r²SCAN run on LuRu (No. 221) (remark: not checked against measurements) finished: Ru d contribution to the projected density of states at the Fermi level = 56 %